Computed values

Calculations on a (1 3 0)-oriented surface of BiMg2O6V (Cmcm, #63) with DFT (r2SCAN) yield an E_surf of 0.7 J m-2.

With DFT (r2SCAN), we obtain for the (10-10) surface of Hf3TaWSi3N (P6322) an E_surf of 2.2 J m-2.

With r2SCAN+rVV10, we obtain for a (3 2 1)-oriented surface of GeTe16Zn15 (I-43m, #217) (remark: perhaps lowered by a distortion) an E_surf of 0.5 J m-2.

Calculations on the (001) surface of ZrPt5Al (P4/mmm) with DFT (PBEsol) yield an E_surf of 2.0 J m-2.